{"formula": "SbTaSe4", "case": "sheet", "xc": "PBE", "density of states within about 0.2 eV of the Fermi energy [states/eV per atom]": 0.177}
{"formula": "Ge3S2Se4", "sg": "P-3m1", "xc": "LDA", "density of states within about 0.2 eV of the Fermi energy [states/eV per atom]": 0.229}
{"formula": "Se4TiZr", "sg": "Cmmm, orthorhombic", "xc": "RPBE", "remark": "doubtful", "density of states within about 0.2 eV of the Fermi energy [states/eV per atom]": 0.141}
{"formula": "AgCu5NiPt", "sg": "Pmm2, orthorhombic", "case": "+0.75% [001] uniaxial strain", "xc": "PW91", "density of states within about 0.2 eV of the Fermi energy [states/eV per atom]": 0.459}
{"formula": "face-centered cubic gold", "xc": "PBE", "density of states within about 0.2 eV of the Fermi energy [states/eV per atom]": 0.293, "mean magnitude of the group velocity on the Fermi surface [10⁵ m/s]": 13.28}
{"formula": "iron palladium", "sg": "P6_3/mmc, hexagonal", "case": "+2% equibiaxial strain in (0001), other strain components zero", "xc": "PBE", "density of states within about 0.2 eV of the Fermi energy [states/eV per atom]": 0.857, "mean magnitude of the group velocity on the Fermi surface [10⁵ m/s]": 3.461, "DOS spin polarization near E_F [%]": -66.20, "largest local magnetic moment (spin contribution) [μ_B]": 3.026, "measured": "unstrained FePd (CuAuI type, P4/mmm): ordered moment = 2.85 μB (for Fe)"}
{"formula": "RhRu2", "sg": "Cmcm, orthorhombic", "case": "-3% equibiaxial strain in (100)", "xc": "rSCAN", "density of states within about 0.2 eV of the Fermi energy [states/eV per atom]": 0.797}
{"formula": "As2GaIn2Sb", "sg": "P3m1, trigonal", "case": "with the lattice vectors of In2GaP2Sb", "xc": "PBE", "density of states within about 0.2 eV of the Fermi energy [states/eV per atom]": 0.078}
{"formula": "Ti3CoPd2Ge3", "sg": "Amm2", "case": "+2% uniaxial strain along [001]", "xc": "r²SCAN", "density of states within about 0.2 eV of the Fermi energy [states/eV per atom]": 0.689, "strain energy [meV atom⁻¹]": 2.573, "uniaxial stress σ (positive in tension) [GPa]": 2.884}
{"formula": "Ge5Sn", "sg": "P3m1, trigonal", "xc": "LDA", "density of states within about 0.2 eV of the Fermi energy [states/eV per atom]": 0.080}
{"formula": "F3HgPb", "sg": "R3c, rhombohedral", "case": "with the lattice vectors of CaHgF3", "xc": "PBE", "density of states within about 0.2 eV of the Fermi energy [states/eV per atom]": 0.398}
{"formula": "ZrTiGe2", "sg": "R-3m", "case": "+1.6% uniaxial strain along [0001], other dimensions held", "xc": "PBE", "density of states within about 0.2 eV of the Fermi energy [states/eV per atom]": 0.288, "strain energy [meV atom⁻¹]": 1.681, "uniaxial stress σ (positive in tension) [GPa]": 1.922}
{"formula": "Co2GePd2Si3", "sg": "Pm, monoclinic", "xc": "PBE", "density of states within about 0.2 eV of the Fermi energy [states/eV per atom]": 0.307}
{"formula": "copper(I) sulfide", "sg": "I4_1/amd, tetragonal", "case": "+2.25% equibiaxial strain in (001)", "xc": "PBEsol", "density of states within about 0.2 eV of the Fermi energy [states/eV per atom]": 0.079, "strain energy [meV atom⁻¹]": 3.338, "avg. in-plane stress (+ = tension) [GPa]": 1.643}
{"formula": "GaMnPt", "sg": "P6_3/mmc, hexagonal", "case": "+0.5% [1-100] uniaxial strain", "xc": "PBEsol", "density of states within about 0.2 eV of the Fermi energy [states/eV per atom]": 0.575, "DOS spin polarization near E_F [%]": -30.52, "largest local magnetic moment (spin contribution) [μ_B]": 3.268, "strain energy [meV atom⁻¹]": 0.154, "uniaxial stress σ (positive in tension) [GPa]": 0.739}
{"formula": "STeTi", "case": "two-dimensional (2D) nanosheet, biaxially strained in plane by +3%", "xc": "PBE", "remark": "doubtful", "density of states within about 0.2 eV of the Fermi energy [states/eV per atom]": 0.322}